Calculated properties

Task: estimate the DFT-HSE06 result for tetragonal HfPd5Zn (space group P4/mmm).
Answer: volume 16.2 Å³/atom

Task: estimate the rSCAN result for hexagonal PdRh3 (space group P-6m2).
Answer: density of states within about 0.2 eV of the Fermi level 1.760 states/eV per atom and mean Fermi velocity 3.133 10⁵ m/s

Task: estimate the DFT-r2SCAN result for monoclinic MgMn5SSe5 (space group Cm) (on the lattice of Ca5MgSSe5).
Answer: net magnetic moment 2.08 μB/atom

Task: estimate the DFT-r2SCAN result for CdSiP2 (space group I-42d) (+1% uniaxial strain along [100]).
Answer: lowest optical phonon at the zone centre (negative if imaginary) 69.49 cm⁻¹